DFT results

compound & symmetry & theory & result \\
\hline
Fe3V5O12 & R3, no. 146 & r²SCAN+U & total magnetic moment per atom 0.00 Bohr magnetons per atom \\
Lu2AgRuO6 & Pnnm & DFT (r2SCAN) & spin polarisation of the current along its most favourable direction 0.0 %; maximal altermagnetic spin-splitting energy 0.00 eV; mean altermagnetic spin-splitting energy ⟨ΔE⟩ 0.000 eV; energy by which the lowest altermagnetic ordering is favored over its best non-AM competitor -16.4 meV per magnetic atom \\